Calculated properties

- threefold-coordinated Si atom with one dangling bond and three O neighbours, near the interface between SiO2 and Si0.75Ge0.25(001) strained to the Si lattice, 3.6 Å into the amorphous SiO2 from interface 2, total charge 0, reaction: Si-H + H2S → Si-SH + H2: HSE06 (remark: one path at one site in one model; the products have a lower arrangement; not checked against measurements) EFS relative to isolated neutral passivated site + H2S(g) 0.13 eV